Simulation summary

transition-state theory on HSE06-D3(BJ)//r2SCAN+rVV10 gives the reaction Ru(chd)(CO)2* + H2 → RuH(CO)2(chd·H)* (and then RuC8H10O2 leaves to the gas) on β-Si3N4(0001) with 6.0 OH and 6.0 NH per nm², carrying the product of Ru(chd)(CO)3 → Ru(chd)(CO)2* + CO (1.50 nm² supercell, gas pressure 10 Pa) (remark: not checked against measurements; a higher saddle may lie on the way; a lower path may exist; an unconfirmed saddle; the adsorbed and transition states count from slightly different forms of the surface; the reference surface relaxed to a lower form; the saddle may be that of another motion; the slab has a lower form; with estimated vibrations) a log10 of the rate constant of the reaction from the adsorbed state in s⁻¹ (250 °C) of 1.8.
r2SCAN+rVV10 predicts that the reaction Hf(NMe2)4 → C8H23HfN4* + H* (by C-H scission, on the surface's metal atoms; Hf(NMe2)4 = tetrakis(dimethylamido)hafnium) at a full inhibitor layer of aniline (bound by aniline → C6H6N* + ½ H2; 3.9 per nm²) on Mo(110) surface covered by half a monolayer of oxygen on triply coordinated sites in a (2×1) pattern (in-plane cell area 1.82 nm²) (remark: the inhibitors move aside, over an unknown barrier) has a Bader charge of the reacting C atom at the transition state of 0.60 e and a Bader charge of the reacting H atom at the transition state of -0.32 e.